First-principles data

compound  space group  system  theory  remark  result
InPt<sub>5</sub>  P-62m, No. 189  -  r2SCAN  -  electronic density of states near the Fermi level (within about 0.4 eV) 0.964 states/eV per atom
Ce<sub>2</sub>N<sub>2</sub>Se  P-3m1, No. 164  (11-20)-oriented surface, film thickness 5.8 Å  TASK  -  VBM depth below vacuum 4.06 eV
FePd<sub>7</sub>  Fm-3m, No. 225  neutral Pd vacancy defect (next to 2 Fe and 10 Pd), 32 atoms per supercell  N12  -  electronic density of states near the Fermi level (within about 0.4 eV) 1.343 states/eV per atom; spin polarization ratio near the Fermi energy -34.16 %; total spin magnetic moment of the cell 20.91 μ_B; maximum site-projected spin moment 3.197 μ_B
TiCoAl  Cmcm  (100) surface, 7.7 Å film  MS-PBEl  -  electronic density of states near the Fermi level (within about 0.2 eV) 0.529 states/eV per atom
Cu<sub>2</sub>InPd<sub>3</sub>  Cmmm, No. 65  (0 1 0)-oriented surface, film thickness 18.5 Å  OFR2  doubtful: it includes the strain energy of another functional's geometry  specific surface energy 1.33 J m⁻²
AlAu<sub>2</sub>Ba<sub>6</sub>  Fmmm, No. 69  (1 0 0)-oriented surface, film thickness 11.4 Å  HISS  -  work function 2.49 eV
Nb2MoAl2  P-1  -  r2SCAN  -  lattice parameter along the a axis 2.818 Å; unit-cell edge length b 4.505 Å; c 7.026 Å; density 6.794 g/cm^3; average nearest-neighbor distance 2.683 Å; mean Nb–neighbor distance (14 nearest neighbors) 2.959 Å
Rb2TcBr2I4  C2/m  (001) surface, 18.9 Å film  TASK  -  theoretical VBM–CBM gap 0.00 eV
Ag<sub>2</sub>Co<sub>2</sub>Cu  R3m, No. 160  (11-20)-oriented surface, film thickness 8.0 Å  r2SCAN  -  average nearest-neighbor distance 2.478 Å; geometric slab thickness excluding atomic radii 7.117 Å; shortest interatomic distance d<sub>min</sub> 2.285 Å
Be<sub>2</sub>HgS<sub>4</sub>Zn  Cm, No. 8  (0 1 0)-oriented surface, film thickness 7.3 Å  r2SCAN  -  specific surface energy 0.30 J m⁻²
F<sub>6</sub>GaRu  R-3, No. 148  neutral Cu interstitial, 32-atom supercell, referenced to the pure elements  r2SCAN  -  E<sub>f</sub> 2.15 eV
BaMgBiF  P4/nmm  (100) surface, 13.9 Å film  r2SCAN  -  specific surface energy 0.62 J m⁻²
Al<sub>4</sub>AsPSb<sub>2</sub>  Amm2, No. 38  Si replacing P, 1 in every 4 substituted  PBEsol  -  theoretical largest energy gap near the Fermi level 0.599 eV; theoretical gap between the highest occupied and lowest unoccupied levels 0.000 eV
Ge<sub>4</sub>Rh  P3<sub>1</sub>21, No. 152  (10-10)-oriented surface, film thickness 3.6 Å  HSE06  -  electronic density of states near the Fermi level (within about 0.2 eV) 0.322 states/eV per atom
Au<sub>3</sub>Hf<sub>2</sub>  I4/mmm, No. 139  (1 1 0)-oriented surface, film thickness 9.8 Å  PBEsol  -  work function 4.48 eV
CoHf<sub>2</sub>N<sub>2</sub>  I4/mmm, No. 139  (0 0 1)-oriented surface, film thickness 5.8 Å  LDA  -  net spin moment 0.08 μB/atom
AuGaSrZn<sub>2</sub>  I4mm, No. 107  -  LDA  -  electronic density of states near the Fermi level (within about 0.4 eV) 0.469 states/eV per atom
CsH<sub>2</sub>N  P2<sub>1</sub>/m, No. 11  (1 1 0)-oriented surface, film thickness 9.6 Å  r2SCAN  -  specific surface energy 0.07 J m⁻²
As<sub>2</sub>B<sub>5</sub>PSb<sub>2</sub>  Imm2, No. 44  -  HSE06  -  theoretical largest energy gap near the Fermi level 1.010 eV; theoretical gap between the highest occupied and lowest unoccupied levels 1.010 eV
silver permanganate  P2<sub>1</sub>/c, No. 14  -  r2SCAN  -  theoretical VBM–CBM gap 0.73 eV
In3P2As  P63mc  (10-10) surface, 7.3 Å film  HSE06  -  VBM depth below vacuum 5.44 eV
HfMn<sub>3</sub>Ta<sub>2</sub>  P4/mmm, No. 123  -  r2SCAN  -  net spin moment 0.07 μB/atom
GeNSc<sub>2</sub>  P6<sub>3</sub>/mmc, No. 194  -  PET-OMat-S (machine-learned potential)  -  Hill-averaged shear modulus G<sub>H</sub> 75.85 GPa; aggregate Young's modulus Y (VRH) 185.9 GPa; C<sub>11</sub> 206.6 GPa; C<sub>12</sub> 73.31 GPa; C<sub>13</sub> 55.53 GPa; C<sub>33</sub> 234.2 GPa
rubidium lithium molybdate  Cc, No. 9  Na replacing Li, 1 in every 4 substituted  PBEsol  -  substitution energy E<sub>sub</sub> 0.82 eV